According to r²SCAN, a random alloy of Ti0.75Ir0.25O2 [No. 136] has a mean sizes of spin moments in atomic spheres (Ir) of 0.23 μB. According to r²SCAN, a random alloy of Co0.25Ru0.75Si [No. 198] has a mean sizes of spin moments in atomic spheres (Ru) of 0.06 μB and a mean sizes of spin moments in atomic spheres (Co) of 1.03 μB. At the r²SCAN level, a random alloy of Lu2Ru0.75Ti1.25O7 [No. 227] shows a mean sizes of spin moments in atomic spheres (Ru) of 1.19 μB. According to r²SCAN+U, a random alloy of MgAl1.75V0.25O4 [No. 227] has a mean sizes of spin moments in atomic spheres (V) of 1.52 μB. According to r²SCAN, a random alloy of SrRuSbO6 [P-31m] has a mean sizes of spin moments in atomic spheres (Ru) of 1.48 μB and a mean sizes of spin moments in atomic spheres (O) of 0.05 μB. At the r²SCAN+rVV10 level, a random alloy of Mn0.25Cd0.75Se [No. 186] shows a mean sizes of spin moments in atomic spheres (Mn) of 4.28 μB. At the r²SCAN level, a random alloy of Ir0.75Ge0.25O2 [No. 136] shows a mean sizes of spin moments in atomic spheres (Ir) of 0.10 μB.